crystal, case, method, remark, result
amorphous oxide of In and Zn in the atomic ratio 1:3, "Zn atom (neighbours O at 1.98, 1.99 and 2.08 Å; H at 1.58 Å; nearest metal Zn at 3.00 Å; 1.58 Å from the defect) at an O vacancy holding one H (charge -1; as H on metal; the missing O was bonded to 2 In and 2 Zn; nearest metals Zn at 2.1 Å, In at 2.2 Å, In at 2.3 Å, Zn at 2.8 Å and Zn at 3.0 Å)", r2SCAN, "such values missed their lab check; a learned potential made the glass; it may ionize in a larger cell; metals trap two of the electrons, and in HSE06 such forms are almost never as stable as charge +1", ⁶⁷Zn quadrupolar coupling constant C_Q -24.2 MHz; electric field gradient asymmetry parameter 0.52
interstitial O near the interface of amorphous HfO2 on amorphous InGaZn4O7, "2.4 Å into the amorphous HfO2 from interface 1, bonded to 3 Hf + 1 O at charge +2, bonded to 4 Hf at charge -2, Fermi level at the VBM of amorphous InGaZn4O7, against O2 molecules", HSE06, one site in one model; its depth differs with its charge; not checked against measurements, defect formation energy in charge state +1 0.12 eV
clean Ir(100) surface after uptake of 13.6 Br atoms/nm², 1.18 nm² supercell, r2SCAN+rVV10, "a rebuilt layer, which a real surface needn't reach; this method missed its lab check on level shifts", surface work function 6.07 eV; ΔWF vs. unmodified surface 0.34 eV
bare (110)-oriented surface of rutile-structured SnO2, "surface Sn atom (bonded to 5 O, and to F of the adsorbate; 1.4 Å below the adsorbate-free surface's top heavy atom) beside reacted MoF6 (split into F5Mo (on O and Sn) and F (on Sn)), surface coverage 0.78 nm⁻²", PBEsol ΔSCF on r2SCAN+rVV10 geometries, "its lab check passed, but had no case like this; its calibration, in a metal, may not carry over; other products may be lower", "Sn 3d5/2 binding energy (referenced to the vacuum level of the adsorbate-free surface, calibrated to one measured line) 492.67 eV"
monoclinic HfO2, "pair made of W incorporated on the Hf sublattice and an O-site vacancy, charge 0, spin 1, on the O site with 4 Hf at a mean 2.20 Å, about C1 symmetry, nucleus: Hf with 6 O at 2.01 to 2.27 Å, 3.32 Å from the atom with the most spin", r2SCAN on HSE06 geometries, -, atomic spin population (Voronoi partitioning) -0.018 electrons
the reaction Al(CH3)2Cl* → Al(CH3)Cl* + CH3* on Al-terminated γ-TiAl(110) precovered with 17.5 Al per nm², 1.37 nm² cell, rev-vdW-DF2, "this method missed its lab check on clean surfaces' barriers; an adsorbed state may be short-lived; the barrier may be too high, as the path starts above the reactants' lowest state", activation energy from the adsorbed reactant 0.52 eV
gas-phase dissociative ionization e⁻ + PMe2(NHtBu) → PMe2 + NHtBu⁺ (rearranged) + 2 e⁻, -, CCSD(T)//ωB97X-D3(BJ), not checked against measurements, thermochemical threshold at 0 K 8.30 eV
a-InGaZnO4 (6.9 OH/nm²), "surface O atom (bonded to Ga and In, and to Al of the adsorbate; 1.2 Å below the adsorbate-free surface's top heavy atom) beside the adsorbed product of the step O-AlEt2* + H2O → O-AlEt(OH)* + C2H6 (earlier: AlEt3 monomer binds at O-H and loses Et as C2H6), surface coverage 0.86 nm⁻²", r2SCAN ΔSCF on r2SCAN+rVV10 geometries, "its lab check passed, but had no case like this; one small patch, and a learned potential made the glass; the surface is metastable, as it has a lower form; the product may have lower forms", "O 1s binding energy (referenced to the vacuum level of the adsorbate-free surface, calibrated to one measured line) 535.37 eV; O 1s binding energy shift relative to the substrate peak 0.82 eV; ΔBE_initial(O 1s) vs. substrate peak 0.10 eV; O 1s final-state shift vs. the substrate line 0.72 eV"
α-Al2O3, "pair made of La incorporated on the Al sublattice and an Al-site vacancy, charge -3, atom: O with 2 Al at 1.72 to 1.80 Å and 1 La at 2.06 Å, 2.0 Å from the defect", PBEsol ΔSCF on r2SCAN geometries, such values missed their lab check, O 1s BE shift vs. pristine crystal -2.51 eV
SiH2CH3 adsorbed on Si-terminated IrSi(011) (axes b < a < c) precovered with 8.9 CH3 per nm², 1.57 nm² cell, rev-vdW-DF2, the layer has a lower arrangement that the search missed, Bader charge on the adsorbate (net) 0.53 e; work function shift upon adsorption -0.12 eV; highest harmonic vibrational frequency of the adsorbate 3078 cm^-1
PH2 adsorbed on Al-terminated NiAl(100), -, optB88-vdW//rev-vdW-DF2, the same calculation in rev-vdW-DF2 missed its lab check, formation energy w.r.t. PH3(g) + H2(g) -1.59 eV
reaction Ru(cymene)(chd)* → Ru(chd)* + cymene* on Ru(10-15) precovered with 0.6 cymene per nm², "1.69 nm² cell, chd: 1,3-cyclohexadiene, cymene: p-cymene", r2SCAN+rVV10//rev-vdW-DF2, "the same calculation in rev-vdW-DF2 missed its lab check on clean surfaces' barriers; the barrier may be far too high, as the path may not begin at the reactant's lowest pose; the search may have missed a lower arrangement of the layer", "apparent activation barrier, referenced to the gas-phase reactant -5.03 eV"
single Al adatom on F-terminated Si(111) (one F per surface Si atom), -, rev-vdW-DF2, the same calculation in r2SCAN+rVV10 missed its lab check on barriers; an idealized termination, activation energy for adatom hopping along the easiest direction 0.022 eV
"dimerized Ge(100) (2×1) fully covered by OH/H pairs, one per dimer, with the OH groups in line along one side of the row", "Cl atom (no bond to the surface; accepting an H bond from O) of reacted Cl2 (split into Cl (on Ge) and Cl (with no bond to the surface)), surface coverage 0.78 nm⁻²", r2SCAN+rVV10, other products may be lower, H···acceptor distance of the hydrogen bond accepted from O 2.39 Å; Δz above the uppermost heavy atom of the adsorbate-free surface 0.5 Å
bare Mo(110), "band of the symmetric Mo-O stretch of O bonded to three Mo (one mode per cell) at the reacting site after the step OMe* → O* + CH3* (earlier: OMe is adsorbed alone), 1.1 nm² cell", rev-vdW-DF2, not checked against measurements; the product may have lower forms, per-cell infrared absorption intensity for light polarized normal to the surface 3.9 km/mol
gaseous Ti(OMe)4(AsH3), name: (arsine)tetramethoxotitanium, G0W0@ωB97X-D3(BJ)//ωB97X-D3(BJ), not checked against measurements, "E_B of occupied level 1 (numbered from the HOMO, degenerate levels grouped) 9.8 eV; E_B of occupied level 2 (numbered from the HOMO, degenerate levels grouped) 10.1 eV; E_B of occupied level 3 (numbered from the HOMO, degenerate levels grouped) 10.2 eV; E_B of occupied level 4 (numbered from the HOMO, degenerate levels grouped) 10.8 eV; E_B of occupied level 5 (numbered from the HOMO, degenerate levels grouped) 11.3 eV; E_B of occupied level 6 (numbered from the HOMO, degenerate levels grouped) 12.8 eV"